Relaxed structures from a DFT study of hexafluorobutadiene adsorbed on bare In0.5Ga0.5As(110)

They can include metastable forms and reference structures, such as a clean host or a free molecule. Learned potentials proposed many of the starting structures, and made any amorphous part.

A slab (As30C4F6Ga15In15), relaxed in r2SCAN+rVV10 with the first 24 atoms held:
70
Lattice="10.1604 0 0 -0.0606 14.3474 0 0 0 30" pbc="T T F"
As 9.29 2.441 5
As 2.495 7.223 5.001
As 5.863 12.005 5.002
As 2.868 0.101 5.187
As 6.235 4.884 5.186
As 9.6 9.665 5.185
In 0.324 0.246 5.726
In 3.692 5.027 5.726
In 7.057 9.808 5.729
Ga 7.025 2.679 5.833
Ga 0.23 7.46 5.834
Ga 3.598 12.243 5.835
As 5.894 1.146 7.337
In 0.028 3.471 7.277
As 9.26 5.927 7.338
In 3.393 8.253 7.279
As 2.467 10.711 7.339
In 6.761 13.036 7.279
Ga 3.418 1.101 7.382
Ga 6.785 5.884 7.382
Ga -0.008 10.668 7.379
As 2.648 3.445 7.492
As 6.013 8.226 7.495
As 9.381 13.01 7.493
As 5.919 4.759 9.441
As 9.313 9.541 9.428
As 2.487 14.334 9.421
In 6.85 2.302 9.487
As 9.473 2.275 9.544
Ga 3.442 4.68 9.49
As 2.666 7.046 9.518
In 0.028 7.072 9.523
Ga 6.842 9.477 9.477
As 6.046 11.833 9.534
In 3.422 11.894 9.467
Ga 0.002 14.251 9.491
Ga 3.563 8.393 11.398
As 2.5 3.483 11.462
As 5.988 8.318 11.487
As 9.274 13.049 11.464
As 6.054 1.007 11.623
Ga 0.018 3.449 11.635
As 2.626 10.637 11.612
Ga 6.811 13.015 11.592
In 3.425 1.029 11.686
In 6.803 5.814 11.703
As 9.421 5.8 11.672
In -0.014 10.568 11.721
In 0.289 0.215 13.239
Ga 7.129 2.544 13.155
As 2.554 7.164 13.246
Ga 3.709 12.169 13.152
In 3.752 4.818 13.269
In 7.045 9.84 13.319
Ga 0.065 7.169 13.544
As 9.455 2.544 13.818
As 6.046 12.19 13.793
As 6.194 4.622 14.028
As 9.509 9.462 14.021
As 2.701 14.214 13.975
F 3.118 9.423 14.773
C 3.107 8.052 14.951
F 1.15 5.008 15.091
F 4.419 7.733 15.225
C 0.416 6.189 15.314
F 9.421 5.783 15.912
C 2.283 7.761 16.158
C 1.183 7.01 16.322
F 2.763 8.401 17.234
F 0.667 6.982 17.549

A slab (As30C4F6Ga15In15), relaxed in r2SCAN+rVV10 with the first 24 atoms held:
70
Lattice="10.1604 0 0 -0.0606 14.3474 0 0 0 30" pbc="T T F"
As 9.29 2.441 5
As 2.495 7.223 5.001
As 5.863 12.005 5.002
As 2.868 0.101 5.187
As 6.235 4.884 5.186
As 9.6 9.665 5.185
In 0.324 0.246 5.726
In 3.692 5.027 5.726
In 7.057 9.808 5.729
Ga 7.025 2.679 5.833
Ga 0.23 7.46 5.834
Ga 3.598 12.243 5.835
As 5.894 1.146 7.337
In 0.028 3.471 7.277
As 9.26 5.927 7.338
In 3.393 8.253 7.279
As 2.467 10.711 7.339
In 6.761 13.036 7.279
Ga 3.418 1.101 7.382
Ga 6.785 5.884 7.382
Ga -0.008 10.668 7.379
As 2.648 3.445 7.492
As 6.013 8.226 7.495
As 9.381 13.01 7.493
As 5.921 4.771 9.44
As 2.498 14.305 9.405
In 6.847 2.316 9.482
As 9.472 2.268 9.533
Ga 3.433 4.713 9.474
In 0.042 7.101 9.486
As 2.666 7.063 9.529
Ga 6.811 9.46 9.499
As 9.3 9.566 9.458
In 3.412 11.838 9.52
As 6.031 11.821 9.515
Ga 0.018 14.256 9.479
As 9.256 13.048 11.439
In 3.507 1.176 11.528
As 2.518 3.575 11.476
As 5.882 8.311 11.493
As 6.105 1.008 11.63
Ga 0.053 3.464 11.581
As 9.421 5.799 11.629
Ga 3.41 8.227 11.597
Ga 6.782 12.969 11.573
In 6.793 5.861 11.699
As 2.676 10.571 11.674
In 0.051 10.593 11.752
Ga 7.071 2.632 13.15
In 0.026 0.311 13.245
Ga 0.326 7.362 13.152
In 3.65 5.059 13.276
In 7.04 9.807 13.274
As 2.509 13.974 13.444
Ga 3.729 11.792 13.524
As 9.423 2.682 13.82
As 2.662 7.392 13.807
As 6.125 12.18 13.778
As 6.117 4.68 13.983
As 9.492 9.394 14.001
F 4.489 1.069 14.864
C 3.284 0.445 15.123
F 1.683 11.21 15.441
C 3.048 11.461 15.415
F 2.445 1.461 15.511
F 3.642 10.32 15.905
C 3.41 13.881 16.291
C 3.331 12.548 16.423
F 3.771 0.24 17.391
F 3.541 12.078 17.654

A slab (As30C4F6Ga15In15), relaxed in r2SCAN+rVV10 with the first 24 atoms held:
70
Lattice="10.1604 0 0 -0.0606 14.3474 0 0 0 30" pbc="T T F"
As 9.29 2.441 5
As 2.495 7.223 5.001
As 5.863 12.005 5.002
As 2.868 0.101 5.187
As 6.235 4.884 5.186
As 9.6 9.665 5.185
In 0.324 0.246 5.726
In 3.692 5.027 5.726
In 7.057 9.808 5.729
Ga 7.025 2.679 5.833
Ga 0.23 7.46 5.834
Ga 3.598 12.243 5.835
As 5.894 1.146 7.337
In 0.028 3.471 7.277
As 9.26 5.927 7.338
In 3.393 8.253 7.279
As 2.467 10.711 7.339
In 6.761 13.036 7.279
Ga 3.418 1.101 7.382
Ga 6.785 5.884 7.382
Ga -0.008 10.668 7.379
As 2.648 3.445 7.492
As 6.013 8.226 7.495
As 9.381 13.01 7.493
As 5.928 4.77 9.443
As 9.298 9.547 9.434
As 2.496 14.336 9.437
In 6.846 2.312 9.483
As 9.471 2.275 9.538
Ga 3.441 4.689 9.486
In 0.053 7.086 9.487
As 2.679 7.056 9.534
Ga 6.815 9.47 9.485
As 6.044 11.834 9.533
In 3.419 11.881 9.483
Ga 0.012 14.257 9.484
As 2.536 3.531 11.478
As 5.913 8.304 11.477
As 9.268 13.078 11.47
As 6.059 1.011 11.62
Ga 0.071 3.46 11.598
As 9.444 5.805 11.637
Ga 3.449 8.253 11.579
As 2.645 10.592 11.628
Ga 6.804 13.019 11.587
In 3.435 1.073 11.693
In 6.818 5.845 11.704
In 0.018 10.622 11.694
Ga 7.104 2.588 13.13
Ga 3.701 12.17 13.137
In 0.302 0.244 13.236
Ga 0.343 7.369 13.168
In 7.043 9.823 13.245
In 3.66 5.034 13.264
As 9.444 2.575 13.775
As 2.704 7.404 13.763
As 6.046 12.168 13.784
As 6.138 4.644 13.973
As 9.512 9.437 13.974
As 2.711 14.222 13.971
F 2.182 3.763 15.141
F 10.095 5.782 15.29
C 1.428 4.155 16.217
C 0.894 5.483 16.214
C 1.255 6.463 17.043
F 0.713 7.647 17.045
F 1.782 2.057 17.155
C 1.251 3.246 17.173
F 2.181 6.339 17.957
F 0.529 3.45 18.245
